Calculated properties

When an ultrathin sheet of Sb2Te2Se is calculated with PBEsol, the formation energy is -0.10 eV/atom. When an ultrathin sheet of orthorhombic Sb2Te3 in Pnma (2 monolayers) is calculated with PBE+D3(BJ), the ionization potential is 4.60 eV. We ran LDA on the (111) surface of NiSi2 in Fm-3m (15.5 Å film) and found that its work function is 4.75 eV. In the lab, NiSi2 (Fm-3m) shows a work function of 5.03 eV. We ran MACE-MPA-0 (machine-learned potential) on a (010)-oriented surface of M'-YTaO4 (d_slab = 16.6 Å) and found that its surface energy is 0.60 J/m2.